scheelite-type BaWO4 in I41/a, Cs substituting for Ba, 1 in 4 by HSE06 => calculated maximum gap around the Fermi energy 5.585 eV, calculated ε(lowest unoccupied) − ε(highest occupied) 0.223 eV, net spin magnetization integrated over the cell 1 μB, largest local spin magnetic moment μ_spin 0.231 μB